| compound | space group | system | method | remark | IP [eV] |
|---|---|---|---|---|---|
| ordered Sc0.5Al0.5N | P3m1 | (11-20)-oriented surface, 5.0 Å slab | r2SCAN | - | 4.46 |
| Sn2PtS4Se2 | - | neutral Se vacancy (next to 1 Pt and 2 Sn) in a sheet, 27-atom cell | HSE06 | doubtful | 6.41 |
| RbVBr3 | - | (10-10) film, about 13 Å thick, with Cs for the outermost Rb | r2SCAN | - | 3.12 |
| ordered MoS0.5Se0.5Te | - | neutral Se-site vacancy in a sheet, 36-atom simulation cell | r2SCAN | doubtful | 5.31 |
| lead disulfide (PbS2) | Pnnm | (010)-oriented surface, 10.5 Å slab | HSE06 | - | 4.57 |
| K2MnGeF6 | R-3 | (10-10)-oriented surface, 5.2 Å slab | HSE06 | - | 4.75 |
| ordered GaTe0.25S0.75 | Cm | nanosheet, 2-layer | TASK | doubtful | 4.90 |
| Mg2Nb2O7 | C2/m | (110)-oriented surface, 10.4 Å slab | HSE06 | - | 8.26 |